The (100) surface plane of monoclinic PdNiSi2 (P21, No. 4) (13.4 Å film) was studied in PBE (remark: doubtful: it includes the strain energy of another functional's geometry), where its surface energy σ equals 0.74 J/m2.
Within PBE, the (11-20) surface of AgCuAl3 (P3m1) (8.5 Å film) is found to have a surface energy σ of 0.79 J/m2.
Within PET-OMAD-S (machine-learned potential), the (110) surface of TiVSi4 (F222) (4.0 Å film) is found to have a surface energy σ of 1.93 J/m2.
Within LDA, the (001) surface plane of orthorhombic Ta2NbSi6 (C222, No. 21) (19.7 Å film) (remark: doubtful: it includes the strain energy of another functional's geometry) is found to have a surface energy σ of 2.86 J/m2.
The (110) surface of B2 ScAl (Pm-3m) (7.1 Å film) was studied in RPBE (remark: doubtful: it includes the strain energy of another functional's geometry), where its surface energy σ equals 1.22 J/m2.
Within PBEsol, the (11-20) surface plane of trigonal cadmium germanium nitride (CdGeN2) (P3m1, No. 156) (9.8 Å film) is found to have a surface energy σ of 0.67 J/m2.
The (100) surface plane of orthorhombic hafnium germanate (HfGeO4) (Cmmm, No. 65) (13.1 Å film) was studied in optB86b-vdW (remark: doubtful: it includes the strain energy of another functional's geometry), where its surface energy σ equals 1.18 J/m2.
The (11-20) surface plane of rhombohedral MgCd3S2Te2 (R3m, No. 160) (6.5 Å film) was studied in r2SCAN (remark: doubtful: it includes the strain energy of another functional's geometry), where its surface energy σ equals 0.34 J/m2.
The (100) surface plane of tetragonal LiTiO2 (I41/amd, No. 141) (10.2 Å film) was studied in PBEsol (remark: doubtful: it includes the strain energy of another functional's geometry), where its surface energy σ equals 1.14 J/m2.
The (11-20) surface plane of trigonal Al2PAs (P3m1, No. 156) (11.9 Å film) was studied in PBE+D3 (remark: doubtful: it includes the strain energy of another functional's geometry), where its surface energy σ equals 0.91 J/m2.
The (11-20) surface plane of hexagonal Y2Sc2Si3 (P-6m2, No. 187) (4.7 Å film) was studied in PBE (remark: doubtful: it includes the strain energy of another functional's geometry), where its surface energy σ equals 1.07 J/m2.
The (010) surface plane of orthorhombic RuPdGe2 (Pmn21, No. 31) (17.4 Å film) was studied in PBE, where its surface energy σ equals 1.87 J/m2.
The (11-20) surface of wurtzite AlP (P63mc) (9.7 Å film) was studied in PBEsol+D3(BJ) (remark: doubtful: it includes the strain energy of another functional's geometry), where its surface energy σ equals 1.23 J/m2.
Within PBEsol, the (11-20) surface plane of hexagonal CeNiAs (P63/mmc, No. 194) (6.1 Å film) is found to have a surface energy σ of 1.58 J/m2.
The (101) surface plane of stishovite (silica) (P42/mnm, No. 136) (9.0 Å film) was studied in PBEsol, where its surface energy σ equals 2.18 J/m2. When SiO2 (phase not stated) is measured, the mean surface energy is 0.307 J/m² (silica).
Within r2SCAN, the (001) surface of TiO2 (Pnma) (13.5 Å film) is found to have a surface energy σ of 0.84 J/m2. Experiment gives TiO2 (rutile, P42/mnm) a mean surface energy of 2.2 J/m² (surface enthalpy).